Calculated properties

Task: estimate the rSCAN result for cubic Ge5SiN8 (F-43m, No. 216) (-0.75% isotropic strain within the (111) plane).
Answer: calculated energy band gap 2.53 eV

Task: estimate the DD-PBE0 result for orthorhombic gallium aluminum arsenide (GaAlAs2) (Pmm2, No. 25).
Answer: calculated energy band gap 1.61 eV